formula  space group  case  method  calculated energy gap [eV]  observed
2H-SiC  -  -  GW (G0W0 from PBE)  3.17  band gap 3.3 eV (2H)
monoclinic Ta2W2MoC5  C2  at 8 gigapascals  GGA-PBEsol  0.00  -